First-principles data

formula & space group & system & theory & remark & highest power factor over relaxation time (300 K) [×10¹⁰ W/(m K² s)] & highest power factor over relaxation time (600 K) [×10¹⁰ W/(m K² s)] & highest power factor over relaxation time (900 K) [×10¹⁰ W/(m K² s)] \\
\hline
GeOF2 & Pnna & electrons & HSE06+SOC & - & 3.2 & 9.2 & 16 \\
In2CdCu2Se5 & Cm & conduction electrons & r2SCAN+SOC & The undoped crystal's own electrons and holes change the coefficient by 10 μV/K or more up to 10¹⁸ per cm³ at 300 K, up to 10¹⁹ at 600 K and up to 10¹⁹ at 900 K, and the second set's often at heavier doping and lower temperature too. Those values hang on the gap, and on giving electrons and holes the same relaxation time. r2SCAN can close a real gap. HSE06 gives these bands a gap of 0.58 eV & 0.65 & 2.3 & 5.0 \\